Calculated properties

compound, symmetry, case, functional, remark, result
In–P bond oxidation in In(OH)2(H2O)-PH2 (InP cluster model) by aqueous H2O2, -, "without extra explicit H₂O, c(etchant) = 1 mol/L, stepwise oxidation route", ωB97M-V/SMD//B3LYP-D4, "this method missed its lab check; the change with temperature is unreliable; B3LYP-D4 and ωB97M-V disagree, so the saddle may be misplaced; probably too high, as this functional overestimates saddles with a long O-O bond; the metal has fewer neighbors than in many solids, so may react far more easily than its film; the metal may hold too few waters; ωB97M-V's barriers on metals are below measured ones", Gibbs free energy of activation ΔG‡ at 80 °C for the greatest climb from the reactants or any previously reached minimum 138.0 kJ/mol; base-10 logarithm of the per-bond Eyring rate in s⁻¹ at 80 °C and an etchant concentration of 1 mol L⁻¹ -7.5
sphalerite-type cadmium telluride, -, "rhenium substituting for cadmium, N↑ − N↓ equivalent to 4 μB at q = +1 and 5 μB at q = 0, higher-lying local minimum at q = +1", r²SCAN, such values missed their lab check, "Franck–Condon relaxation energy in charge state +1 after a vertical transition from charge state 0 0.25 eV; dimensionless Huang–Rhys coupling constant S for the defect relaxing in charge state +1 from its charge 0 geometry 34; effective mode energy in charge state +1, one-dimensional +1/0 configuration coordinate 7 meV; Franck–Condon relaxation energy in charge state 0 after a vertical transition from charge state +1 0.29 eV; dimensionless Huang–Rhys coupling constant S for the defect relaxing in charge state 0 from its charge +1 geometry 38; effective mode energy in charge state 0, one-dimensional +1/0 configuration coordinate 7 meV"
quartz (silica), No. 154, "zirconium substituting for silicon complexed with sulfur substituting for oxygen, energetically preferred configuration in each charge state", r²SCAN, not checked against measurements, "relaxation volume for q = +1, E_F at the VBM 26.2 Å3; defect relaxation volume in charge state +1 at E_F = E_CBM 41.1 Å3"
bare Co(0001), -, "surface Co atom (bonded to 2 H and 9 Co; 0.1 Å above the adsorbate-free surface's top heavy atom) beside the adsorbed product of the step H2 → H* + H* (H2 dissociates at a bond to H), coverage 1.19 per nm²", RPBE ΔSCF on r²SCAN+rVV10 geometries, "its calibration, in a metal, may not carry over; the product may have lower forms; about the mean of a spin-split line", "Co 2p3/2 BE (vs. E_F, one-point calibration to experiment) 778.14 eV"
hexafluorobutadiene (C4F6) adsorbate on a pristine Cu(100) surface, -, 0.99 intact molecules per nm², rev-vdW-DF2, -, shortest bond from adsorbate C to surface Cu 1.99 Å
NiSi, Pnma, "interstitial O, most stable site, O next to 1 Si and 3 Ni, O taken from O2 gas", r²SCAN, not checked against measurements, solution energy without ZPE correction 0.00 eV; solution energy E_sol including zero-point energy 0.04 eV
monoclinic hafnium oxide, No. 14, "cadmium substituting for hafnium, charge -1, spin 1/2, about C1 symmetry, nucleus: O with 2 Hf at 1.98 to 2.04 Å and 1 Cd at 2.15 Å, 2.76 Å from the atom with the most spin", PBEsol on HSE06 geometries, this charge is never the stable one, ¹⁷O isotropic hyperfine coupling constant -11.0 MHz; ¹⁷O dipolar hyperfine coupling T (A∥ = a_iso + 2T) -9.83 MHz; electric quadrupole interaction constant eQV_zz/h of O-17 -1.93 MHz; N↑ − N↓ in the atom's Voronoi cell 0.061 electrons
the aqueous cleavage of the Si-O bond of Si(OH)3-OC2H5 (a cluster model of deposited SiO2) by H3PO4, -, "3 further explicit waters, etchant at 1 mol/L, associative path", ωB97M-V/SMD//B3LYP-D4, this method missed its lab check; the change with temperature is unreliable, Gibbs free energy of activation ΔG‡ at 80 °C for the greatest climb from the reactants or any previously reached minimum 76.4 kJ/mol; base-10 logarithm of the per-bond Eyring rate in s⁻¹ at 80 °C and an etchant concentration of 1 mol L⁻¹ 1.6; Gibbs free energy of activation ΔG‡ at 160 °C for the greatest climb from the reactants or any previously reached minimum 94.9 kJ/mol; base-10 logarithm of the per-bond Eyring rate in s⁻¹ at 160 °C and an etchant concentration of 1 mol L⁻¹ 1.5
tantalum (Ta), No. 229, "substitutional Mo on the Ta site at the 1/2⟨111⟩ 71° mixed dislocation, b = 1/2⟨111⟩, ξ ∥ ⟨111⟩, (110) glide plane, defect repeated periodically every 8.5 Å along the line", GGA-PBEsol, -, distance between Mo and its closest neighboring atom in the bulk 2.79 Å; Löwdin charge of Mo in the bulk 0.08 e
"1,3-CHD_ads → cyclo[CH2CHCHCHCHCH]_ads + H_ads on the (111) facet of Pt", -, "chd: 1,3-cyclohexadiene", r²SCAN+rVV10//rev-vdW-DF2, the same calculation in rev-vdW-DF2 missed its lab check, "E_a from the adsorbed reactant 0.60 eV; transition-state level on the energy profile, with the gas-phase reactant as zero -2.32 eV"
rock-salt MgO with 8 Be for Mg in 16 formula units, -, "one quasi-random cell, stress-free", DFT-LDA, not checked against measurements; the rock-salt cell is probably only metastable; the rock-salt cell is far from its ideal form, total energy referenced to 0.5 NaCl-type MgO plus 0.5 wurtzite-type BeO 382.8 meV per formula unit
the reaction Co(acac)2* → Co(CH3C(O)CHC(CH2)O)(acac)* + H* on Si-terminated CoSi2(111) precovered with 2.7 acac per nm², -, "1.49 nm² cell, acac: acetylacetonate", harmonic transition-state theory on optB88-vdW//rev-vdW-DF2, "the same calculation in rev-vdW-DF2 missed its lab check on clean surfaces' barriers; the barrier may be far too high, as the path may not begin at the reactant's lowest pose; the surface itself rearranges; the layer rearranges into a higher form than its reference, and a lower one may exist; the search may have missed a lower arrangement of the layer; may be too fast, as any rise to the separated fragments isn't counted", "log10 of the reactive uptake coefficient at 300 °C, excluding site blocking by the layer -11.3"
bilayer of BiTeCl (Cl-Bi-Te from the bottom) on BiTeCl (Te-Bi-Cl from the bottom) sliding from AbC AcB to AbC BaC stacking, -, "sites labeled bottom to top, uppercase for anions and lowercase for cations", DFT-LDA, not checked against measurements; the LDA lacks long-range dispersion, binding energy between the layers 8.01 meV Å⁻²
"AlN(10-10), with one NH2 on each top Al and one H on each top N", -, "C atom (in C3H10AlN2O; bonded to 3 H and C; one of 2 alike) of the adsorbed product of the step N-AlMe(OiPr)* + N2H4 → N-Al(OiPr)(NHNH2)* + CH4 (earlier: AlMe2(OiPr) monomer binds at N-H and loses Me as CH4), coverage 1.08 per nm²", r²SCAN+rVV10, the product may have lower forms, C–H bond length 1.09 Å; bonded C–C distance 1.53 Å; Δz above the uppermost heavy atom of the adsorbate-free surface 2.3 Å
gaseous AlCl(NH3), -, name: amminechloroaluminium, binary-encounter-Bethe (BEB) theory on G0W0 levels//ωB97X-D3(BJ), not checked against measurements, total ionization cross section at an incident electron energy of 8 eV 0.102 Å²; total ionization cross section at an incident electron energy of 10 eV 0.900 Å²; total ionization cross section at an incident electron energy of 12 eV 1.84 Å²; total ionization cross section at an incident electron energy of 15 eV 3.61 Å²; total ionization cross section at an incident electron energy of 20 eV 6.06 Å²; total ionization cross section at an incident electron energy of 30 eV 9.04 Å²
reaction AlH(CH3)2* → Al(CH3)2* + H* on Al-terminated θ-CuAl2(001) precovered with 1.1 iPr-amd per nm², -, "1.83 nm² cell, iPr-amd: N,N'-diisopropylacetamidinate", rev-vdW-DF2, this method puts whole depositions too far uphill, reaction energy for separately adsorbed reactants and products 0.33 eV
"magnesium and niobium co-doped HfO2, monoclinic P21/c polymorph, 6.25% and 12.5% of cation sites respectively", -, "zero pressure, one Hf26Nb4Mg2O64 SQS", r²SCAN+rVV10, -, average Bader charge of Nb 2.87 e; average Bader charge of Hf 2.72 e; average Bader charge of Mg 1.78 e; average Bader charge of O -1.34 e
rutile TiO2, P42/mnm, "Ga on Ti's site, net spin 2 μB at charge +1 and 1 μB at charge 0", DD-r²SCAN, "depends on the cell's size; from an extrapolated curve; such barriers missed their lab check, and real ones can be far lower", "height of the crossing point above the initial-state minimum in the configuration coordinate diagram, electron capture at q = +1 0.74 eV; Marcus activation energy for electron capture by the defect in charge state +1 0.71 eV"
diamond cubic silicon, -, "substitutional gallium complexed with substitutional gold, charge 0, spin 1, about C3v symmetry, nucleus: Si with 4 Si at 2.36 to 2.37 Å, 5.82 Å from the atom with the most spin, mean of 3 alike", PBEsol on HSE06 geometries, the ground state is unsure; the isotropic part lacks core polarization, Si-29 contact hyperfine constant -5.09 MHz; anisotropic ²⁹Si hyperfine constant b (A∥ = a + 2b) -1.36 MHz
hydroxylated monoclinic ZrO2(-111) surface (4.5 bridging OH/nm²), -, "surface Zr atom (bonded to 6 O, and to Br of the adsorbate; 1.5 Å below the adsorbate-free surface's top heavy atom; one of 2 alike) beside intact adsorbed HfBr4, surface concentration Γ = 0.75 nm⁻²", r²SCAN ΔSCF on r²SCAN+rVV10 geometries, "its lab check passed, but had no case like this; a bond of the surface opens; less sure for a transition metal in a compound", binding energy offset of the zirconium 3d5/2 photoemission peak from the substrate's own peak 0.11 eV; initial-state component of the Zr 3d5/2 binding energy shift with respect to the substrate line 0.12 eV; Zr 3d5/2 final-state shift vs. the substrate line -0.01 eV
InGaZnO4 (amorphous), -, H that isn't a hydroxyl's at an O vacancy holding one H (charge 0; with one electron trapped on metals), r²SCAN, not checked against measurements; a learned potential made the glass; such forms are almost never the stable ones; most sites may ionize in a larger cell; some sites aren't minima in HSE06; some sites ionize in HSE06; some sites have a separate and much higher structure than the next lower charge's, "¹H hyperfine Fermi contact term (34-site average) 78 MHz; lowest ¹H A_iso among 34 sites 4.0 MHz; maximum isotropic ¹H hyperfine coupling constant over 34 sites 278 MHz; 1σ(A_iso) for ¹H over 34 sites 77 MHz; ¹H isotropic hfc, mean over 6 sites where it bonds to 1 Ga and 1 Zn 80 MHz"
"Si0.5Ge0.5(100)-(2×1), with one H on each dimer atom", -, "etch step (*GeH)(*Si)2Si(OH) + H2O(g) → (*GeH)(*Si)Si(OH)2 + *SiH (H2O breaking the Si-Si back bond), at the Si that starts bonded to O at 1.66, Si at 2.35, Si at 2.36 and Ge at 2.47 Å, whose 2.36 Å bond breaks, 1.22 nm² cell", r²SCAN+rVV10, one random arrangement of the alloy, interatomic distance between the newly bonded Si and O atoms in the product 1.65 Å; interatomic distance between the newly bonded Si and H atoms in the product 1.49 Å
"SiH3N(CH3)2* → SiH2N(CH3)2* + H* over RuSi(110) in the CsCl structure type, Ru/Si-terminated, carrying 6.2 CO/nm²", -, simulation cell of 0.97 nm² in the surface plane, harmonic transition-state theory on rev-vdW-DF2, "this method missed its lab check on clean surfaces' barriers; the surface itself rearranges; may be too fast, as any rise to the separated fragments isn't counted", "log10 of the reactive uptake coefficient at 300 °C, excluding site blocking by the layer -0.1"
pristine W(110), -, "F atom (in F4W; bonded to W) of the adsorbed product of the step WF5* → WF4* + F* (earlier: WF6 dissociates at its bond to F), surface concentration Γ = 0.88 nm⁻²", PBEsol ΔSCF on r²SCAN+rVV10 geometries, "its lab check passed, but had no case like this; the product may have lower forms", "F 1s BE (vs. E_F, one-point calibration to experiment) 684.67 eV"